| Compound | Symmetry | System | Method | Result |
|---|---|---|---|---|
| Ta3Al | No. 123 | with the lattice vectors of V3Al | PBEsol | single-crystal elastic constant C13 343.0 GPa; single-crystal elastic constant C33 534.7 GPa; single-crystal elastic constant C44 154.4 GPa; VRH Poisson's ratio 0.354; longitudinal acoustic velocity (polycrystalline average) 5.876 km s⁻¹; speed of sound (shear waves, polycrystal) 2.795 km s⁻¹ |
| Sc2ZrTiCo4 | No. 123 | - | PBEsol | single-crystal elastic constant C13 100.4 GPa; single-crystal elastic constant C33 248.7 GPa; single-crystal elastic constant C44 55.11 GPa; maximum site-projected spin moment 0.695 μ_B; VRH Poisson's ratio 0.315; longitudinal acoustic velocity (polycrystalline average) 5.737 km s⁻¹ |
| TiIn3C3 | No. 194 | with the lattice vectors of ScIn3C3 | PBEsol | single-crystal elastic constant C13 78.77 GPa; single-crystal elastic constant C33 102.1 GPa; single-crystal elastic constant C44 51.65 GPa; maximum site-projected spin moment 0.592 μ_B; VRH Poisson's ratio 0.363; longitudinal acoustic velocity (polycrystalline average) 4.704 km s⁻¹ |
| K5AgO2Se | No. 123 | - | WC | single-crystal elastic constant C13 17.31 GPa; single-crystal elastic constant C33 69.54 GPa; single-crystal elastic constant C44 8.12 GPa; VRH Poisson's ratio 0.308; longitudinal acoustic velocity (polycrystalline average) 4.110 km s⁻¹; speed of sound (shear waves, polycrystal) 2.165 km s⁻¹ |
| LiCd2GaSe4 | No. 82 | - | LDA | single-crystal elastic constant C13 41.92 GPa; single-crystal elastic constant C33 62.37 GPa; single-crystal elastic constant C44 21.24 GPa; VRH Poisson's ratio 0.350; longitudinal acoustic velocity (polycrystalline average) 3.732 km s⁻¹; speed of sound (shear waves, polycrystal) 1.795 km s⁻¹ |
| V2PdCu | No. 123 | - | PBEsol | single-crystal elastic constant C13 158.8 GPa; single-crystal elastic constant C33 304.7 GPa; single-crystal elastic constant C44 123.6 GPa; VRH Poisson's ratio 0.332 |
| Ti2CoPd | No. 123 | - | PBEsol | single-crystal elastic constant C13 162.2 GPa; single-crystal elastic constant C33 264.0 GPa; single-crystal elastic constant C44 48.42 GPa; VRH Poisson's ratio 0.384; longitudinal acoustic velocity (polycrystalline average) 5.574 km s⁻¹; speed of sound (shear waves, polycrystal) 2.420 km s⁻¹ |
| TiMnIrPd | No. 131 | - | PBEsol | single-crystal elastic constant C13 163.9 GPa; single-crystal elastic constant C33 339.5 GPa; single-crystal elastic constant C44 125.1 GPa; maximum site-projected spin moment 2.913 μ_B; VRH Poisson's ratio 0.275; longitudinal acoustic velocity (polycrystalline average) 5.057 km s⁻¹ |
| LaNi2TaO6 | No. 146 | - | PBEsol | single-crystal elastic constant C13 103.0 GPa; single-crystal elastic constant C33 179.8 GPa; single-crystal elastic constant C44 56.64 GPa; maximum site-projected spin moment 1.315 μ_B; VRH Poisson's ratio 0.333; longitudinal acoustic velocity (polycrystalline average) 5.263 km s⁻¹ |
| Sc2BiS | No. 166 | - | HSE06 | single-crystal elastic constant C13 62.36 GPa; single-crystal elastic constant C33 143.3 GPa; single-crystal elastic constant C44 63.70 GPa; VRH Poisson's ratio 0.252; longitudinal acoustic velocity (polycrystalline average) 4.821 km s⁻¹; speed of sound (shear waves, polycrystal) 2.774 km s⁻¹ |
| NbPt2Co | P4/mmm | - | HSE06 | single-crystal elastic constant C13 204.4 GPa; single-crystal elastic constant C33 423.8 GPa; single-crystal elastic constant C44 153.4 GPa; VRH Poisson's ratio 0.290; longitudinal acoustic velocity (polycrystalline average) 5.377 km s⁻¹; speed of sound (shear waves, polycrystal) 2.921 km s⁻¹ |
| MnNiSn | No. 194 | - | r²SCAN | single-crystal elastic constant C13 55.10 GPa; single-crystal elastic constant C33 145.6 GPa; single-crystal elastic constant C44 41.97 GPa; maximum site-projected spin moment 3.927 μ_B; orbital magnetic moment μL of the most magnetic species 0.009 μ_B; VRH Poisson's ratio 0.349 |